We ran MACE-MPA-0 (machine-learned potential) on CrNbN2 (Cm) and found that its Voigt–Reuss–Hill shear modulus is 115.8 GPa, its polycrystalline Young's modulus (Hill) is 301.7 GPa, its highest phonon frequency at q = 0 for the cell used in the calculation is 501.8 cm^-1, its Poisson's ratio νH in the Hill approximation is 0.303, its longitudinal sound velocity vl (polycrystalline) is 7.480 km s⁻¹ and its vt (polycrystal) is 3.979 km s⁻¹.
When Mn3Se4 (P63/m) (spins ferromagnetic) is calculated with MS0, the magnetic moment per atom is 1.9 μB/atom.